Computed values

Within DFT-r2SCAN, a tungsten dopant on a scandium site in ordered Sc₀.₁₂₅Al₀.₈₇₅N [Cm, No. 8] (ordered alloy) (remark: this charge state isn't settled) is found to have a r_min(W–N), charge state q = -1 of 2.04 Å, a displacement of W from the lattice site in charge state -1 of 0.50 Å, a r_min(W–N), charge state q = -2 of 2.10 Å and a displacement of W from the lattice site in charge state -2 of 0.35 Å. Within DD-RSH-CAM, W on B's site in h-BN [P63/mmc] is found to have a r_min(W–N), charge state q = 0 of 1.91 Å, a displacement of W from the lattice site in charge state 0 of 1.28 Å, a r_min(W–N), charge state q = -1 of 1.96 Å, a displacement of W from the lattice site in charge state -1 of 1.40 Å, a r_min(W–N), charge state q = -2 of 2.01 Å and a displacement of W from the lattice site in charge state -2 of 1.41 Å. Within DD-RSH-CAM, a tungsten dopant on an aluminum site in YAl₃N₄ [Cm, No. 8] (ordered-alloy cell, site 2a, N coordination number 4, mean interatomic distance to these N atoms 1.96 Å) is found to have a r_min(W–N), charge state q = 0 of 1.83 Å, a displacement of W from the lattice site in charge state 0 of 0.44 Å, a r_min(W–N), charge state q = -1 of 1.99 Å and a displacement of W from the lattice site in charge state -1 of 0.55 Å.